crystal & space group & functional & result \\
\hline
monoclinic MgVO₃ & Cm, no. 8 & DFT (r2SCAN) & D_calc 3.87 g/cm^3; decomposition energy ΔEd (compound minus competing phases) 111 meV per atom; energy of cohesion 5.68 eV atom⁻¹ \\
Cs2ThF6 & P-3 & hybrid DFT (HSE06) & net spin moment 0.00 μ_B/atom \\
YCuTe2 & R-3m & DFT (r2SCAN) & net spin moment 0.00 μ_B/atom \\
Ra(N3)2 & C2/m & DFT (r2SCAN) & decomposition energy ΔEd (compound minus competing phases) 57 meV per atom \\
KTlPb2S3 & C2 & r2SCAN+rVV10 & E_f -0.72 eV atom⁻¹ \\
Sc3SiC & Pm-3m & DFT (PBE) & D_calc 3.36 g/cm^3; decomposition energy ΔEd (compound minus competing phases) -53 meV per atom; energy of cohesion 5.65 eV atom⁻¹; density of states at the Fermi level 0.49 per eV per atom \\
tetragonal LuOF (lutetium oxide fluoride) & P4/nmm, no. 129 & DD-r2SCANH with spin-orbit coupling & calculated band gap 7.80 eV \\
Cu3PSeS3 & Pc & DD-r2SCANH with spin-orbit coupling & DD-r²SCANH Eg(min. direct) − Eg(fundamental) 0.11 eV \\
monoclinic HTeOF₅ & P2₁, no. 4 & r2SCAN+D4 & V/N 12.7 Å3/atom \\
LiIrNbO6 & P42nm & DFT (r2SCAN) & D_calc 6.47 g/cm^3; energy of cohesion 5.36 eV atom⁻¹ \\
Cs2TeF6 & Fm-3m & hybrid DFT (HSE06) & calculated band gap 5.45 eV \\
NaCuFe2Se4 & Cm & DFT (r2SCAN) & calculated band gap 0.67 eV \\